DFT results

crystal, symmetry, method, bulk modulus [GPa]
RbNi2F6, Fd-3m, r²SCAN, 68
Mn₃FeAl₄, "P4/mmm, #123", r²SCAN, 105